First-principles data

Q: What does r²SCAN on HSE06 geometries give for sulfur on a lattice site adjacent to silicon on a lattice site (S(C)–Si(C)) in cubic diamond (carbon) (charge -1, spin 1/2, about Cs symmetry, nucleus: C with 4 C at 1.53 to 1.59 Å, 4.55 Å from the atom with the most spin) (remark: in a test radical the isotropic part was over 25% off the all-electron value)?
A: The ¹³C isotropic hyperfine parameter a_iso is 58.2 MHz and the b(¹³C) (where A∥ = a + 2b) is -0.33 MHz.

Q: What does DD-PBE0 on HSE06 geometries give for boron substituting for silicon adjacent to scandium substituting for silicon (B(Si)–Sc(Si)) in 4H-silicon carbide (P63mc, hexagonal) (4H polytype, charge -1, spin 1/2, on the hexagonal site of Si and the quasi-cubic site of Si, about Cs symmetry, nucleus: C with 1 B at 1.82 Å, 3 Si at 1.92 to 1.93 Å and 1 Sc at 2.81 Å, 2.97 Å from the atom with the most spin)?
A: The ¹³C isotropic hyperfine parameter a_iso is 23.6 MHz, the b(¹³C) (where A∥ = a + 2b) is 5.40 MHz and the atomic spin population (Voronoi partitioning) is 0.053 electrons.